Computed values

crystal	symmetry	case	theory	remark	result
amorphous phase of Si2N2O	-	reaction Si-O + H2 → Si-H + H-O of one molecule with one Si-O bond, one site picked for a low-lying TS, d(Si–O) = 1.64 Å, ∠Si–O–Si = 115°, attacked Si bound to 1 O + 3 N, leaving O to 2 Si	r2SCAN+rVV10	a learned potential made the glass; the attacked bond doesn't fully break	zero-point vibrational energy (ZPVE) correction to the saddle-point energy relative to the free molecule and the gas-free glass 0.13 eV; ZPE(products) − ZPE(free reactant molecule) − ZPE(empty glass) 0.25 eV
loss of H⁺ from [Ga(HO2)(H2O)5]²⁺ to form [Ga(HO2)(OH)(H2O)4]⁺ in aqueous solution	-	ligand, in any protonation state: peroxide	ωB97M-V/SMD//B3LYP-D4 with 12 explicit outer waters plus a DLPNO-CCSD(T) correction found without them	the same calculation in ωB97M-V/SMD missed its lab check; the method's mean absolute error on like measurements is 1.9 log units	pKa value at 25 °C 5.4
unsupported 5-cation-layer HfO2 (-111) slab cleaved from the monoclinic P21/c phase	-	εxx = εyy = +1.5%, clean slab	r2SCAN+rVV10	not checked against measurements	avg. cation Bader charge, cation layer no. 1 from surface, avg. of both faces 2.63 e; avg. cation Bader charge, cation layer no. 2 from surface, avg. of both faces 2.66 e; avg. cation Bader charge, cation layer no. 3 from surface, avg. of both faces 2.66 e
P2Rh2Sr	I4/mmm, No. 139	r2SCAN-optimized geometry	PBEsol + Boltzmann transport with a constant mean free path	not checked against measurements	[ρ(B) − ρ(0)]/ρ(0) (orbital, B ⊥ J, mean of three axes, Bλ = 100 T nm) 0.88 %; [ρ(B) − ρ(0)]/ρ(0) (orbital, B ⊥ J, mean of three axes, Bλ = 1000 T nm) 32 %; orbital LMR at B × MFP = 100 T nm (mean of three axes) 0.28 %; orbital LMR at B × MFP = 1000 T nm (mean of three axes) 9.0 %
β-ZrF4(100) plus one ZrF4 formula unit	-	reaction Zr* + 4 F* + pyridine(g) → ZrF4(py)(g) (py = pyridine) at the added Zr atom (originally bonded to 6 F), surface unit cell of 1.54 nm²	ωB97M-V//r2SCAN+rVV10	not checked against measurements	overall ΔE per removed atom 0.92 eV
alpha-Al2O3	R-3c	In on Al's site, neutral, 1e20 defects/cm³, 300 K, relaxation-time approximation	r2SCAN + T-matrix and Boltzmann transport	this method missed its lab check	phonon frequency f_50 at 50% of the accumulated κph 4.9 THz; MFP at the 50% point of the phonon thermal conductivity accumulation function 38 nm
CuAu-ordered AlAs2Ga	P-4m2, No. 115	Ti-for-Ga substitution, alloy with ordered site occupancies	r2SCAN with HSE06 band edges	less sure for a partly filled d or f shell; this method missed its lab check	ε(1+/0) − Ev 0.75 eV; Ec − ε(1+/0) 1.10 eV; ε(0/1-) − Ev 1.50 eV; Ec − ε(0/1-) 0.35 eV
elementary step SiF2N(CH3)2* + * → SiFN(CH3)2* + F* on NbSi2(10-12) with Si termination	-	-	optB88-vdW//rev-vdW-DF2	not checked against measurements	reaction energy with each species adsorbed separately 0.55 eV
Ga-Zn-O in the amorphous phase (Ga:Zn at. ratio 2:1)	-	O atom (of a hydroxyl; neighbours Zn at 1.94 Å (which has 4 O), Zn at 2.03 Å (3 O), Zn at 2.10 Å (4 O); H at 0.984 Å; 0.98 Å from the defect) at interstitial H (charge -1; as a hydroxyl; nearest metals Zn at 2.6 Å, Zn at 2.6 Å, Zn at 2.6 Å, Zn at 2.7 Å and Zn at 2.7 Å)	LAK ΔSCF on r2SCAN geometries	a learned potential made the glass; metals trap two of the electrons, and in HSE06 such forms are almost never as stable as charge +1; includes a lasting rearrangement of the glass; without the cell's charged background, about 0.2 eV higher per unit of positive charge	O 1s core-level binding energy shift relative to the O average in the defect-free film 0.61 eV
O vacancy next to 2 substitutional N on 2 neighboring O sites, near the interface of amorphous Al2O3 on amorphous InGaZnO4	-	5.1 Å from interface 1 on the amorphous Al2O3 side	r²SCAN	one site in one model; a nearby site is lower; a lower state of another sort isn't counted; a lower structure may be missing; includes a wider rearrangement of the stack; not checked against measurements	passivation energy relative to N2 and O2 molecular reservoirs (negative = exothermic), EF at midgap of amorphous InGaZnO4 8.32 eV
In-Ga-Zn oxide (amorphous, 10:1:1 metal atomic ratio)	-	H atom (of a hydroxyl; nearest O at 0.992 and 1.69 Å; its O has In at 2.12 Å (which has 6 O), In at 2.12 Å (5 O)) at interstitial H (charge -1; as a hydroxyl; nearest metals In at 2.6 Å, In at 2.6 Å, In at 2.6 Å, In at 2.7 Å and In at 3.4 Å)	LAK on r2SCAN geometries	such values missed their lab check, which had only other elements; a learned potential made the glass; it may ionize in a larger cell; metals trap two of the electrons, and in HSE06 such forms are almost never as stable as charge +1	²H QCC (C_Q) 0.208 MHz; η (EFG) 0.10
polar orthorhombic (Pca21) HfO2 with Al on 6.25% of the cation sites and Nb on 6.25% of the cation sites	-	stress-free, one Hf28Al2Nb2O64 SQS, homogeneous ferroelectric reversal along the tetragonal-mediated path	HSE06 on r2SCAN+rVV10 geometries	the tetragonal structure is distorted	calculated electronic band gap (at the transition state) 4.80 eV
3C-SiC	F-43m	Co on Si's site, charge +1	r²SCAN	-	direction-independent on-site spring constant k of cobalt 21.6 eV/Å²
gaseous AlOI⁻	-	doublet, anion of: iodooxoaluminium	ωB97X-D3(BJ)	-	harmonic wave number ν̃ of vibration 1 of 3 in order of increasing energy 144 cm^-1; harmonic wave number ν̃ of vibration 2 of 3 in order of increasing energy 275 cm^-1; harmonic wave number ν̃ of vibration 3 of 3 in order of increasing energy 996 cm^-1
Hf monovacancy in a freestanding 1T-phase HfS2 monolayer	-	-	r2SCAN+rVV10	depends on the cell's size; not checked against measurements	charge-neutral formation energy, hcp Hf reference 7.92 eV; E_form of the neutral defect, Hf-rich 7.92 eV; E_form of the neutral defect, S-rich 2.71 eV
RuTi	Pm-3m, No. 221	Co-for-Ru substitution	RPBE on r2SCAN geometries	not checked against measurements	solution energy of Co relative to bulk Co and bulk Ru 0.88 eV
HF(ads) → F(ads) + H(ads) on Rh(111) at 11.9 nm⁻² O precoverage	-	1.01 nm² surface supercell	harmonic transition-state theory on RPBE//rev-vdW-DF2	-	base-10 logarithm of the forward reaction rate constant in s⁻¹ at 200 °C -1.3; base-10 logarithm of the forward reaction rate constant in s⁻¹ at 300 °C 0.9; base-10 logarithm of the forward reaction rate constant in s⁻¹ at 400 °C 2.5; log10 of the site-normalized backward rate constant in s⁻¹ at unit coverages, 300 °C 9.0; common logarithm of the reaction probability per surface collision from the gas phase at 300 °C, layer blocking not included -13.5
clean Mo(110)	-	reaction [C4H7O]* + HfCl4 → Cl* + [C4H7O]HfCl3* at a full inhibitor layer of butanal (bound by butanal → C4H7O* + ½ H2; 5.9 per nm²), 1.54 nm² surface unit cell, gas-phase pressure of 10 Pa	transition-state theory on optB88-vdW//r2SCAN+rVV10	not checked against measurements; a higher saddle may lie on the way; an unconfirmed saddle; with estimated vibrations	log10 of the surface reaction rate constant relative to the adsorbed state, k in s⁻¹, T = 250 °C -4.0
clean Cu(111)	-	Ge atom (in Ge2H5; bonded to 2 H and Ge, and to 3 Cu of the surface) of reacted Ge2H6 (split into Ge2H5 (on Cu) and H (on Cu)), adsorbed at an areal density of 1.14/nm²	PBEsol ΔSCF on r2SCAN+rVV10 geometries	not checked against measurements; a 3p hole stands in for the 3d one; other products may be lower	EB(Ge 3d5/2) + Φ(adsorbate-free surface) − EB(Ge 3d5/2, Ge bonded to 3 H and Ge in Ge2H6 gas) -2.08 eV
amorphous InGaZnO4 of low density (5.24 g/cm³)	-	O atom (bonded to 1 In, 1 Ga and 2 Zn; 3.43 Å from the defect) at an O vacancy holding one H (charge -1; as H on metal; the missing O was bonded to 1 Ga and 2 Zn; nearest metals Zn at 1.3 Å, Zn at 1.6 Å, Ga at 1.7 Å, In at 3.1 Å and Zn at 3.5 Å)	r²SCAN	such values missed their lab check; a learned potential made the glass; metals trap two of the electrons, and in HSE06 such forms are almost never as stable as charge +1	¹⁷O C_Q 2.53 MHz; η (EFG) 0.57
N4Si3	-	N primary knock-on atom (PKA), β-Si3N4 structure, on a threefold axis, bonded to 3 Si, 182-atom cell at 0 K, kicked along [-0.73 0.22 0.51 1], 40° from pointing at a bonded neighbour, on a line that passes 0.4 Å from the Si atom 4.3 Å ahead	r2SCAN molecular dynamics	-	largest single-atom E_kin excluding the struck atom, following a recoil of 29.7 eV 5.3 eV; largest single-atom E_kin excluding the struck atom, following a recoil of 32.6 eV 4.6 eV; largest single-atom E_kin excluding the struck atom, following a recoil of 35.7 eV 3.5 eV
O2* dissociation to 2 O* on Ir(111) pre-covered with 5.8 O atoms/nm²	-	1.03 nm² surface supercell	RPBE//rev-vdW-DF2	not checked against measurements	reaction energy with each species adsorbed separately -1.53 eV
gaseous tris(methylcyclopentadienyl)yttrium (Y(MeCp)3)	-	C atom (bonded to H, 2 C and Y; C-C 1.41 to 1.42 Å, C-Y 2.65 Å; one of 6 alike), in the isolated-molecule limit	r2SCAN ΔSCF on r2SCAN+rVV10 geometries	its lab check passed, but lacked some of these elements	vacuum-referenced C 1s core-level binding energy calibrated against one experimental peak 289.42 eV; C 1s CLS relative to C coordinated to 4 H in an isolated CH4 molecule -1.42 eV; C 1s XPS shift due to initial-state effects, relative to C with 4 bonded H neighbors in CH4 vapor 0.37 eV; final-state effect on the C 1s core-electron binding energy shift from C bonded to 4 H in gaseous CH4 -1.79 eV
AsIn	F-43m, No. 216	decohesion between adjacent (110) planes, separated between two adjacent mixed In–As layers, originally 2.16 Å apart	PBEsol on rescaled r2SCAN geometries	not checked against measurements	Griffith work of fracture after relaxation in a 1×1 in-plane cell (both fracture surfaces together) 1.097 J/m^2; sum of the unrelaxed surface energies of the two cleavage faces (γ1 + γ2) 1.885 J/m^2; peak cohesive stress in unrelaxed cleavage, approximated by the stress at r2SCAN's peak-stress opening 12.1 GPa
the gas-phase reaction GeH3(OiPr) → GeH2(OiPr) + H	-	-	r2SCAN-D4//PBE0-D3(BJ)	-	bond dissociation enthalpy (BDE) at 298 K 330.0 kJ/mol
bixbyite In2O3	Ia-3, No. 206	pair made of a Zn-for-In substitution and an interstitial H atom, charge +1, spin 1/2, on the In site with 6 O at a mean 2.19 Å, about C1 symmetry, nucleus: O with 3 In at 2.16 to 2.27 Å, with the most spin	r2SCAN on HSE06 geometries	in a test radical the isotropic part was over 25% off the all-electron value	¹⁷O hyperfine coupling (Axx + Ayy + Azz)/3 -84.6 MHz; anisotropic ¹⁷O hyperfine coupling constant b (A∥ = a + 2b) -104 MHz
NH2* decomposition into NH* and H* on ruthenium (0001) precovered with 9.8 NH nm⁻²	-	1.02 nm² surface supercell	r2SCAN+rVV10//rev-vdW-DF2	the same calculation in rev-vdW-DF2 missed its lab check on clean surfaces' barriers; the layer rearranges into a higher form than its reference, and a lower one may exist; the barrier may be too high, as the path starts above the reactants' lowest state	reaction barrier measured from the adsorbed reactant 1.15 eV
(101)-oriented α-cristobalite SiO2 with 4.9 single surface silanol groups per square nanometer	-	etch step (*O)SiF3 + CHF3(g) → *OCHF2 + SiF4(g) (CHF3 breaking the last Si-O back bond; once the site has reacted with 2 HF), 1.63 nm² supercell	r2SCAN+rVV10	-	slab HOMO energy vs. vacuum after reaction, with any gas-phase product removed -8.16 eV; position of the slab's lowest empty electronic level after the step and loss of any gaseous product (vacuum level set to zero) -1.49 eV; change in outward dipole moment per cell after the reaction step and removal of any gaseous product, relative to the surface before the step 0.07 e Å
aqueous oxidation of the Si-H bond of Si(NH2)3-H (a cluster model of hydrogen-rich nitride or polysilazane) by H2O2	-	microsolvated by 3 additional H2O, etchant at 1 M, multistep oxidative route, not the lowest identified	PBE0-D3(BJ)/SMD//B3LYP-D4	this method missed its lab check; the vibrations don't confirm a saddle	largest free energy barrier at 25 °C measured from the reactants or any preceding minimum 61.0 kJ/mol
amorphous In-Ga-Zn oxide (In:Ga:Zn = 4:1:1)	-	In atom (bonded to 6 O; 3.74 Å from the defect) at interstitial H (charge -1; as a hydroxyl; nearest metals Ga at 2.5 Å, In at 2.6 Å, In at 2.7 Å, Ga at 2.8 Å and In at 3.1 Å)	r²SCAN	such values missed their lab check, which had only other elements; a learned potential made the glass; metals trap two of the electrons, and in HSE06 such forms are almost never as stable as charge +1; includes a lasting rearrangement of the glass	¹¹⁵In quadrupolar coupling constant C_Q 152 MHz; η (EFG) 0.22
TiN (100), bare	-	reaction [C2H5O]* + Ru(dmbd)(CO)3 → [C2H5O]Ru(dmbd)(CO)2* + CO (Ru(dmbd)(CO)3 = tricarbonyl(2,3-dimethylbutadiene)ruthenium) at a full inhibitor layer of ethanol (bound by EtOH → C2H5O* + ½ H2; 6.7 per nm²), less one molecule per cell,, 1.78 nm² surface unit cell, gas-phase pressure of 10 Pa	transition-state theory on optB88-vdW//r2SCAN+rVV10	not checked against measurements; a higher saddle may lie on the way; an unconfirmed saddle; its electronic state is in doubt; with estimated vibrations	log10 of the surface reaction rate constant relative to the adsorbed state, k in s⁻¹, T = 250 °C -13.8
gas-phase dissociative ionization e⁻ + Ru(PhEt)(cod) → Ru(cod)⁺ + PhEt + 2 e⁻	-	PhEt: ethylbenzene, cod: 1,5-cyclooctadiene	ωB97M-V//ωB97X-D3(BJ)	not checked against measurements	thermochemical threshold at 0 K 8.72 eV